First-principles data

When YPtIn5 (P4/mmm) is calculated with r²SCAN, the formation energy is -0.55 eV/atom. We ran r2SCAN+rVV10 on Ti3Cd (Pm-3m, No. 221) (spin-restricted) and found that its formation energy is 0.04 eV/atom.